{"formula": "iron tetranitride", "sg": "P-1", "xc": "r2SCAN meta-GGA", "DOS near E_F (about ±0.2 eV) [states/eV per atom]": 0.141, "maximum spin magnetic moment on a single atom [μB]": 0.002}
{"formula": "TaMoN", "sg": "P4/nmm", "case": "Hf substituting for Mo, 1 in 8", "xc": "r2SCAN meta-GGA", "substitution energy E_sub [eV]": 0.50}
{"formula": "SiC3O8", "sg": "C2", "xc": "WC", "cell volume per atom [Å3/atom]": 9.9}
{"formula": "Ni5Pt2Fe2Mn", "sg": "P4mm", "xc": "DFT (PBEsol)", "unit-cell edge length a [Å]": 2.608, "c-axis length [Å]": 17.46}
{"formula": "Sc8CN3S3", "sg": "R-3m", "case": "neutral C antisite on the N site, 60-atom simulation cell, with respect to the elemental phases", "xc": "PET-OMAD-S (machine-learned potential)", "energy of formation [eV]": 2.47}
{"formula": "MnTlAsI6", "sg": "P312", "xc": "GAM", "harmonic average of the effective mass of holes over crystal directions [m₀]": 0.660, "maximum spin magnetic moment on a single atom [μB]": 4.428}
{"formula": "CuNiCa2", "sg": "R3m", "xc": "WC", "remark": "without LO-TO splitting", "highest phonon wavenumber at q = 0 (without LO–TO splitting) [1/cm]": 259}
{"formula": "MoRh", "sg": "P4/mmm", "case": "(110) surface, 7.7 Å film", "xc": "HSE06 hybrid DFT", "remark": "doubtful: it includes the strain energy of another functional's geometry", "surface formation energy [J m⁻²]": 3.13}
{"formula": "Mg5Pt2", "sg": "C2/c", "case": "(001) surface, 11.2 Å film", "xc": "DFT (PBEsol)", "electron work function [eV]": 3.93}
{"formula": "ZnNi4", "sg": "I4/m", "xc": "DFT (PBEsol)", "DOS near E_F (about ±0.2 eV) [states/eV per atom]": 1.279, "electron spin polarization in an energy window around E_F [%]": -54.71, "maximum spin magnetic moment on a single atom [μB]": 0.334}
{"formula": "Al3Mn3Si2Ge", "sg": "Fmm2", "xc": "DFT (PBEsol)", "shear sound speed (polycrystalline) [km/s]": 4.899, "Debye characteristic temperature from elastic data [K]": 699.1}
{"formula": "CuAg3", "sg": "P4/nmm", "xc": "r2SCAN meta-GGA", "cell volume per atom [Å3/atom]": 15.8}
{"formula": "Ir8Te9S3", "sg": "P1", "xc": "r2SCAN meta-GGA", "excess enthalpy over a mechanical mixture of Pbcn Ir2S3 and Pbcn Ir2Te3 [meV per atom]": 93.20}
{"formula": "CuSc4C2Sb", "sg": "P-6m2", "case": "As at the Sb position, 1/4 substitution", "xc": "r2SCAN meta-GGA", "substitution energy E_sub [eV]": -0.28}
{"formula": "InBaLiCl6", "sg": "P312", "case": "neutral Cl self-interstitial, 27-site supercell", "xc": "HSE06 hybrid DFT", "calculated largest energy gap near the Fermi level [eV]": 2.226, "calculated HOMO-LUMO energy gap ΔE_HL [eV]": 2.129, "net magnetic moment of the simulation cell (spin only) [μB]": 1, "maximum spin magnetic moment on a single atom [μB]": 0.561}
{"formula": "SnRh2RuSc4", "sg": "R-3m", "xc": "DFT (PBEsol)", "DOS near E_F (about ±0.4 eV) [states/eV per atom]": 0.503}
{"formula": "CuAu2Y3Mg3", "sg": "P31m", "case": "neutral Au-site vacancy, 27-atom simulation cell, with respect to the elemental phases", "xc": "HSE06 hybrid DFT", "remark": "doubtful: it includes the strain energy of another functional's geometry", "energy of formation [eV]": 2.46}
{"formula": "ZnCd6STe6", "sg": "P1", "case": "Al at the Cd position (site 3 of 6), 1/12 substitution", "xc": "r2SCAN meta-GGA", "calculated largest energy gap near the Fermi level [eV]": 1.094, "calculated HOMO-LUMO energy gap ΔE_HL [eV]": 0.000}
{"formula": "AgMnSe2", "sg": "P-3m1", "case": "(10-10) surface, 6.5 Å film", "xc": "PBEsol+DMFT", "largest screened d-shell local moment in the paramagnetic phase [μB]": 4.042, "maximum equal-time d-shell moment [μB]": 4.142}
{"formula": "Au3Ag3Ga", "sg": "P63/m", "case": "(10-11) surface, 7.6 Å film", "xc": "HSE06 hybrid DFT", "DOS near E_F (about ±0.2 eV) [states/eV per atom]": 0.348}
{"formula": "PbSr2S3", "sg": "C2/c", "xc": "r2SCAN meta-GGA", "cell volume per atom [Å3/atom]": 27.4}
{"formula": "ZnCd2Se3", "sg": "P3m1", "case": "Ga at the Cd position (site 2 of 2), 1/8 substitution", "xc": "MACE-MPA-0 (machine-learned potential)", "substitution energy E_sub [eV]": 0.45}
{"formula": "Ti3Nb2Al2", "sg": "R-3m", "case": "neutral Nb-on-Ti antisite (next to 6 Al, 2 Nb and 6 Ti), 28-atom cell, from the pure elements", "xc": "r2SCAN meta-GGA", "energy of formation [eV]": 0.18}
{"formula": "chalcopyrite silver aluminum sulfide", "case": "Ir at the Al position, 1/8 substitution", "xc": "r2SCAN meta-GGA", "net magnetic moment of the simulation cell (spin only) [μB]": 2, "maximum spin magnetic moment on a single atom [μB]": 0.966}